First-principles data

formula & space group & case & method & remark & calculated bandgap [eV] \\
\hline
TiAgZnIn & P4mm & - & GGA-PBEsol & - & 0.00 \\
YScO₂(11-20) & R-3m & film thickness 10.6 Å & HSE & - & 0.00 \\
LaYMg6 & P4/mmm & - & r2SCAN+D3(BJ) & - & 0.00 \\
CoPtNi3 & I4mm & (110) surface, 5.5 Å film & HSE & - & 0.00 \\
La₄N₂O₃(010) & C2/m & film thickness 5.5 Å & DFT-LDA & - & 0.67 \\
Cd₂ZnSeTe₂(010) & Cmc2₁ & film thickness 7.6 Å & GGA-PBEsol & - & 1.45 \\
NiAu₅ & - & thin (100)-oriented layer, thickness ≈ 13 Å, indexed as {100} in the underlying tetragonal cell, Ag substituted for the outermost Au & HSE & - & 0.00 \\
ordered In₂S₁.₅Se₁.₅ & Pm & - & HSE06+D3(BJ) & - & 1.19 \\
ScAl₂Si₂(10-11) & P-3m1 & film thickness 9.3 Å & r²SCAN & - & 0.00 \\
CaZrIr₂(110) & P4/mmm & film thickness 6.8 Å & GGA-PBEsol & - & 0.00 \\
Ta2VO6 & P42/mnm & (100) surface, 9.5 Å film & sX-LDA & not the ground state & 1.59 \\
Ag₂CuAsSe₄ & C2 & - & HSE & - & 0.46 \\